Computed values

Compound  Symmetry  System  Functional  Remark  Result
RuTi  Pm-3m  cleavage fracture on (110) planes, separated between two adjacent mixed Ru–Ti layers, originally 2.17 Å apart  r2SCAN  not checked against measurements  relaxed work of separation W_sep in the 1×1 surface cell (both surfaces combined) 5.59 J/m2; ideal work of separation W_sep to create two unrelaxed surfaces 5.89 J/m2; ideal cleavage strength (rigid separation) 36.7 GPa; opening δ at σ_max 0.6 Å; unrelaxed work of separation per bond broken 0.61 eV
Rh  Fm-3m  cleavage through a sheet of Au on Rh sites in the (111) plane, 4.0 Au per nm² or 1 per 4 primitive cells of the plane, neutral cell, cut between atomic planes 2.19 Å apart  PBEsol on rescaled r2SCAN geometries  not checked against measurements; may be of another magnetic state  relaxed cleavage energy (sum over both faces) 4.21 J/m2
cobalt metal  P6_3/mmc  cleavage fracture on (01-12) planes, cut across the 0.97 Å interlayer gap  r2SCAN on rescaled PBEsol geometries  not checked against measurements  relaxed work of separation W_sep in the 1×1 surface cell (both surfaces combined) 5.26 J/m2; ideal work of separation W_sep to create two unrelaxed surfaces 5.37 J/m2; σ_max of the rigid traction–separation curve (estimated at the PBEsol peak position) 31.7 GPa
barium titanium oxide  P4mm  cleavage fracture on (101) planes, tetragonal perovskite structure, cleaved between planes 0.05 Å apart, O-terminated on both sides  r2SCAN  not checked against measurements; in r2SCAN the structure is unstable, or nearly so, even before it's strained; may depend on the slab's thickness  relaxed work of separation W_sep in the 1×1 surface cell (both surfaces combined) 2.58 J/m2; ideal work of separation W_sep to create two unrelaxed surfaces 4.09 J/m2; unrelaxed work of separation per bond broken 0.97 eV
copper  Fm-3m  (111) cleavage through a layer of substitutional Mn on Cu sites, manganese sheet concentration 6.03/nm², equivalent to 1 in every 3 primitive planar cells, neutral supercell, split at an interlayer distance of 2.06 Å  r2SCAN+rVV10 on r2SCAN geometries  not checked against measurements  relaxed cleavage energy (sum over both faces) 3.60 J/m2
beryllium telluride  F-43m  cleavage fracture on (110) planes, separated between two adjacent mixed Be–Te layers, originally 2.00 Å apart  HSE06 on r2SCAN geometries  not checked against measurements  relaxed work of separation W_sep in the 1×1 surface cell (both surfaces combined) 0.895 J/m2
lithium metatantalate  R3c  cleavage fracture on (01-12) planes, LiNbO3 prototype, cleavage through the 1.03 Å interlayer gap, complementary Li and O terminations  r2SCAN+rVV10 on r2SCAN geometries  not checked against measurements; may depend on the slab's thickness  relaxed work of separation W_sep in the 1×1 surface cell (both surfaces combined) 2.69 J/m2; ideal work of separation W_sep to create two unrelaxed surfaces 4.03 J/m2